DFT results

* bare Co(0001), N atom (bonded to N and C, and to 2 Co of the surface) of intact adsorbed benzotriazole, coverage 1.19 per nm²: r2SCAN+rVV10 bonded N–N distance 1.36 angstrom, d(N–C) 1.38 angstrom, shortest N–Co bond length to the surface 2.08 angstrom, maximum bond length r_max(N–Co_surf) 2.34 angstrom, vertical distance above the highest heavy atom of the adsorbate-free surface 1.8 angstrom
* GaN, (Mn_Ga–N_i) defect complex, defect charge -1, Cs point symmetry: RPBE at r2SCAN's lattice N–N bond length at the defect 1.435 angstrom